DFT results

Q: What does r2SCAN+rVV10 with independent particles and HSE06's gap, at 150 nm give for monoclinic Be(BF4)F in Cc, monoclinic (gap: HSE06, wavelength: 150, thickness: 500)?
A: The index of refraction at λ = 150 nm (if hν is below the direct bandgap) is 1.39 and the Δn at 150 nm (for hν < direct Eg) is 0.004.